Within MACE-MPA-0 (machine-learned potential), Co1 Mn1 P2 V2 (R3m) is found to have a softest optical mode frequency at q = 0 (negative if unstable) of 99.70 cm-1.
Within PBE+D3, caesium dichloroiodide (R-3m) (+4.5% shear deformation between [0001] and [1-100]) is found to have a softest optical mode frequency at q = 0 (negative if unstable) of 49.72 cm-1.
Within DFT (LDA), ordered Mg0.5Zn0.5O (Cmmm) (initial space group Cmmm, variant 1) is found to have a softest optical mode frequency at q = 0 (negative if unstable) of 67.01 cm-1 and a ⟨ε∞⟩ of 3.543.
Au2Mg (I4/mmm) was studied in DFT (PBEsol), where its softest optical mode frequency at q = 0 (negative if unstable) equals 87.56 cm-1.
In2 N1 Sb1 (P-4m2) was studied in DFT (PBEsol), where its softest optical mode frequency at q = 0 (negative if unstable) equals 53.45 cm-1.
Ag1 Au1 Te4 (P2/c) (uniaxially strained by +0.75% along [010]) was studied in DFT (PBEsol), where its softest optical mode frequency at q = 0 (negative if unstable) equals 47.21 cm-1.
Within DFT (PBE), KAgPdBr4 (Pmmm) is found to have a softest optical mode frequency at q = 0 (negative if unstable) of -36.12 cm-1.
Cd1 O4 Sc2 (Fd-3m) was studied in DFT (PBE), where its softest optical mode frequency at q = 0 (negative if unstable) equals 120.7 cm-1.